crystal, case, theory, remark, result
"Ge–O bond-breaking reaction in aqueous HF2⁻ etching of SiGe oxide, modeled by the Ge(OH)3-OSiH3 cluster", "no further explicit waters, etchant at 1 mol/L, associative path", LC-ωPBE-D3(BJ)/SMD//B3LYP-D4, this method missed its lab check; the change with temperature is unreliable; with so few waters the barrier may be far off, base-10 logarithm of the per-bond Eyring rate in s⁻¹ at 80 °C and an etchant concentration of 1 mol L⁻¹ 6.9
Si–O bond-breaking reaction between H3PO4 and Si(OH)3-OH with participation of H3O⁺ under aqueous conditions, "3 further explicit waters, etchant at 1 mol/L, its parts already together, associative path", LC-ωPBE-D3(BJ)/SMD//B3LYP-D4, this method missed its lab check; the change with temperature is unreliable, log10 of the per-bond transition state theory rate in s⁻¹ at 80 °C with 1 M preformed etchant complex 2.5; log10 of the per-bond transition state theory rate in s⁻¹ at 160 °C with 1 M preformed etchant complex 2.4
water-induced Si–O bond scission in aqueous SiF3-OSiH3 (a molecular model of SiO2), "no further explicit waters, etchant at 1 mol/L, associative path", PBE0-D3(BJ)/SMD//B3LYP-D4, this method missed its lab check; the change with temperature is unreliable, log10 of the reaction rate per bond in 1/s from the Eyring equation for pure water at 80 °C -3.9; log10 of the reaction rate per bond in 1/s from the Eyring equation for pure water at 160 °C -1.6
splitting of the Zr–N bond of ZrF3-NH2 (a molecular model of the oxidised surface of zirconium nitride) on reaction with HCl in water, "3 further explicit waters, etchant at 1 mol/L, its parts already together, a path on which the metal first binds the new group", DLPNO-CCSD(T)/CBS//B3LYP-D4 plus ωB97M-V/SMD solvation, "this method missed its lab check; the change with temperature is unreliable; the metal has fewer neighbors than in many solids, so may react far more easily than its film; the metal may hold too few waters; ωB97M-V's barriers on metals are below measured ones", log10 of the per-bond transition state theory rate in s⁻¹ at 80 °C with 1 M preformed etchant complex 6.3
water attack that cleaves the W–N bond of the oxidized tungsten nitride surface model WO2(OH)-NHWO2OH in an aqueous medium, "3 further explicit waters, in pure water, hydrolysis", r2SCAN-D4/SMD//B3LYP-D4, "this method missed its lab check; the change with temperature is unreliable; the metal has fewer neighbors than in many solids, so may react far more easily than its film; the metal may hold too few waters; ωB97M-V's barriers on metals are below measured ones; forms with a further bridge, which can be much lower, were left out", log10 of the reaction rate per bond in 1/s from the Eyring equation for pure water at 80 °C 9.4; log10 of the reaction rate per bond in 1/s from the Eyring equation for pure water at 160 °C 10.1
"reaction Si(CH2SiH3)(OH)2-NHSiH3 + HF + H3PO4 (aq, Si-N cleavage, SiCN cluster model)", "3 further explicit waters, etchant at 1 mol/L, its parts already together, associative path", PBE0-D3(BJ)/SMD//B3LYP-D4, this method missed its lab check; the change with temperature is unreliable; ωB97M-V's Si-N barriers are far below those from measured etch rates, log10 of the per-bond transition state theory rate in s⁻¹ at 80 °C with 1 M preformed etchant complex 4.4; log10 of the per-bond transition state theory rate in s⁻¹ at 160 °C with 1 M preformed etchant complex 3.8
H3PO4-induced Ga–O bond scission in Ga(OH)2(H2O)-OSi(OH)3 (a cluster representing gallium silicate) in water, "3 further explicit waters, etchant at 1 mol/L, a path on which the metal first binds the new group", r2SCAN-D4/SMD//B3LYP-D4, "this method missed its lab check; the change with temperature is unreliable; the metal has fewer neighbors than in many solids, so may react far more easily than its film; the metal may hold too few waters; ωB97M-V's barriers on metals are below measured ones; forms with a further bridge, which can be much lower, were left out", base-10 logarithm of the per-bond Eyring rate in s⁻¹ at 80 °C and an etchant concentration of 1 mol L⁻¹ 8.6; base-10 logarithm of the per-bond Eyring rate in s⁻¹ at 160 °C and an etchant concentration of 1 mol L⁻¹ 9.3
the aqueous cleavage of the Si-As bond of SiF3-AsH2 (a cluster model of arsenic-doped silicon) by water, "3 further explicit waters, in pure water, associative path", PBE0-D3(BJ)/SMD//B3LYP-D4, this method missed its lab check; the change with temperature is unreliable, log10 of the reaction rate per bond in 1/s from the Eyring equation for pure water at 80 °C 5.0; log10 of the reaction rate per bond in 1/s from the Eyring equation for pure water at 160 °C 4.9
H3O⁺-assisted hydrolysis of InCl2(H2O)–OIn(OH)2(H2O) (a cluster mimicking In2O3) at the In–O bond in water, "3 further explicit waters, etchant at 1 mol/L, hydrolysis", r2SCAN-D4/SMD//B3LYP-D4, "this method missed its lab check; the change with temperature is unreliable; the metal has fewer neighbors than in many solids, so may react far more easily than its film; the metal may hold too few waters; ωB97M-V's barriers on metals are below measured ones; forms with a further bridge, which can be much lower, were left out", base-10 logarithm of the per-bond Eyring rate in s⁻¹ at 80 °C and an etchant concentration of 1 mol L⁻¹ 7.6; base-10 logarithm of the per-bond Eyring rate in s⁻¹ at 160 °C and an etchant concentration of 1 mol L⁻¹ 8.4
"aqueous cleavage of the Si-C bond of SiF3-C≡CH (a cluster model of a low-k film, as made or after a plasma) by OH⁻", "3 further explicit waters, etchant at 1 mol/L, associative path", r2SCAN-D4/SMD//B3LYP-D4, this method missed its lab check; the change with temperature is unreliable, base-10 logarithm of the per-bond Eyring rate in s⁻¹ at 80 °C and an etchant concentration of 1 mol L⁻¹ 1.1
"aqueous cleavage of the Ge-Ge bond of Ge(OH)2-Ge on an edge of a ten-atom cage cut from germanium and capped with H, as on a (100) face (a cluster model of germanium) by F⁻", "3 further explicit waters, etchant at 1 mol/L, associative path", ωB97M-V/C-PCM//B3LYP-D4, this method missed its lab check; the change with temperature is unreliable; ωB97M-V's barriers for Ge and SiGe are far above those from measured etch rates, base-10 logarithm of the per-bond Eyring rate in s⁻¹ at 80 °C and an etchant concentration of 1 mol L⁻¹ -4.5
the aqueous cleavage of the Si-N bond of Si(OH)3-NHSi(OH)3 (a cluster model of silicon nitride) by water (helped by NH3), "3 further explicit waters, etchant at 1 mol/L, associative path", r2SCAN-D4/SMD//B3LYP-D4, this method missed its lab check; the change with temperature is unreliable; ωB97M-V's Si-N barriers are far below those from measured etch rates, base-10 logarithm of the per-bond Eyring rate in s⁻¹ at 80 °C and an etchant concentration of 1 mol L⁻¹ 4.4
the aqueous cleavage of the Si-N bond of Si(SiH3)2(NH2)-NHSiH3 (a cluster model of silicon-rich nitride) by H3PO4, "3 further explicit waters, etchant at 1 mol/L, associative path", r2SCAN-D4/SMD//B3LYP-D4, "this method missed its lab check; the change with temperature is unreliable; rough, as its top isn't a saddle; ωB97M-V's Si-N barriers are far below those from measured etch rates", base-10 logarithm of the per-bond Eyring rate in s⁻¹ at 80 °C and an etchant concentration of 1 mol L⁻¹ 9.0; base-10 logarithm of the per-bond Eyring rate in s⁻¹ at 160 °C and an etchant concentration of 1 mol L⁻¹ 7.9
breaking of the Si–C bond in SiF3-CH2CH2SiH3 (model cluster for SiC or SiCO) by aqueous HF, "3 further explicit waters, etchant at 1 mol/L, associative path", r2SCAN-D4/SMD//B3LYP-D4, this method missed its lab check; the change with temperature is unreliable, base-10 logarithm of the per-bond Eyring rate in s⁻¹ at 80 °C and an etchant concentration of 1 mol L⁻¹ -6.2
hydrolysis of the Ge-H bond of Ge(GeH3)(SiH3)2-H (SiGe cluster model) in water, "3 further explicit waters, in pure water, direct path with no adduct", r2SCAN-D4/SMD//B3LYP-D4, this method missed its lab check; the change with temperature is unreliable; ωB97M-V's barriers for Ge and SiGe are far above those from measured etch rates, log10 of the reaction rate per bond in 1/s from the Eyring equation for pure water at 80 °C -14.5; log10 of the reaction rate per bond in 1/s from the Eyring equation for pure water at 160 °C -10.8
H3O⁺-mediated acidic hydrolysis of the Si-H bond of Si(SiH3)F2-H in water (model of silicon), "3 further explicit waters, etchant at 1 mol/L, associative path", LC-ωPBE-D3(BJ)/SMD//B3LYP-D4, "this method missed its lab check; the change with temperature is unreliable; probably too high, as the hydronium must stay beside the bond", base-10 logarithm of the per-bond Eyring rate in s⁻¹ at 80 °C and an etchant concentration of 1 mol L⁻¹ -3.8; base-10 logarithm of the per-bond Eyring rate in s⁻¹ at 160 °C and an etchant concentration of 1 mol L⁻¹ -2.6
"Si(CH2SiH3)(OH)2-NHSiH3 + NH4⁺/F⁻ (aqueous Si–N cleavage, SiCN cluster model)", "3 further explicit waters, etchant at 1 mol/L, its parts already together, associative path", LC-ωPBE-D3(BJ)/SMD//B3LYP-D4, this method missed its lab check; the change with temperature is unreliable; ωB97M-V's Si-N barriers are far below those from measured etch rates, log10 of the per-bond transition state theory rate in s⁻¹ at 80 °C with 1 M preformed etchant complex 2.9
"Ge(SiH3)3-SiH3 + NH4⁺/F⁻ (aqueous Ge–Si cleavage, SiGe cluster model)", "3 further explicit waters, etchant at 1 mol/L, its parts already together, direct path with no adduct", LC-ωPBE-D3(BJ)/SMD//B3LYP-D4, this method missed its lab check; the change with temperature is unreliable; a lower path may exist; ωB97M-V's barriers for Ge and SiGe are far above those from measured etch rates, log10 of the per-bond transition state theory rate in s⁻¹ at 80 °C with 1 M preformed etchant complex -19.6
the aqueous cleavage of the Mo-N bond of MoO2(OH)-NHMoO2OH (a cluster model of the oxidised surface of a nitride of Mo) by acid hydrolysis with H3O⁺, "3 further explicit waters, etchant at 1 mol/L, hydrolysis", LC-ωPBE-D3(BJ)/SMD//B3LYP-D4, "this method missed its lab check; the change with temperature is unreliable; the metal has fewer neighbors than in many solids, so may react far more easily than its film; the metal may hold too few waters; ωB97M-V's barriers on metals are below measured ones; forms with a further bridge, which can be much lower, were left out", base-10 logarithm of the per-bond Eyring rate in s⁻¹ at 80 °C and an etchant concentration of 1 mol L⁻¹ 7.3; base-10 logarithm of the per-bond Eyring rate in s⁻¹ at 160 °C and an etchant concentration of 1 mol L⁻¹ 7.1
the aqueous cleavage of the Si-O bond of SiF3-OSiH3 (a cluster model of SiO2) by HF2⁻, "4 further explicit waters, etchant at 1 mol/L, associative path", r2SCAN-D4/SMD//B3LYP-D4, this method missed its lab check; the change with temperature is unreliable, base-10 logarithm of the per-bond Eyring rate in s⁻¹ at 80 °C and an etchant concentration of 1 mol L⁻¹ 8.0
"aqueous reaction Ga(OH)2(H2O)-OSi(OH)3 + F⁻ (Ga–O cleavage, Ga silicate cluster model)", "3 further explicit waters, etchant at 1 mol/L, a path on which the metal first binds the new group", LC-ωPBE-D3(BJ)/SMD//B3LYP-D4, "this method missed its lab check; the metal has fewer neighbors than in many solids, so may react far more easily than its film; the metal may hold too few waters; ωB97M-V's barriers on metals are below measured ones; forms with a further bridge, which can be much lower, were left out", base-10 logarithm of the per-bond Eyring rate in s⁻¹ at 25 °C and an etchant concentration of 1 mol L⁻¹ 3.7
Ge(GeH3)(SiH3)(OH)-GeH3 SiGe cluster model with its Ge-Ge bond oxidized by peroxyacetic acid in aqueous solution, "3 further explicit waters, etchant at 1 mol/L, one-step oxidation", LC-ωPBE-D3(BJ)/SMD//B3LYP-D4, this method missed its lab check; the change with temperature is unreliable; ωB97M-V's barriers for Ge and SiGe are far above those from measured etch rates, base-10 logarithm of the per-bond Eyring rate in s⁻¹ at 80 °C and an etchant concentration of 1 mol L⁻¹ -9.5
oxidative attack of HO2⁻ on the Si–Si bond of the SiH(SiH3)2–SiH3 cluster model of Si in water, "2 further explicit waters, etchant at 1 mol/L, multistep oxidation", ωB97M-V/C-PCM//B3LYP-D4, this method missed its lab check; the change with temperature is unreliable, base-10 logarithm of the per-bond Eyring rate in s⁻¹ at 80 °C and an etchant concentration of 1 mol L⁻¹ 4.9
the aqueous cleavage of the Si-Ge bond of Si(GeH3)(OH)F-GeH3 (a cluster model of SiGe) by HF2⁻, "3 further explicit waters, etchant at 1 mol/L, associative path", PBE0-D3(BJ)/SMD//B3LYP-D4, this method missed its lab check; the change with temperature is unreliable; the vibrations don't confirm a saddle; ωB97M-V's barriers for Ge and SiGe are far above those from measured etch rates, base-10 logarithm of the per-bond Eyring rate in s⁻¹ at 80 °C and an etchant concentration of 1 mol L⁻¹ 4.9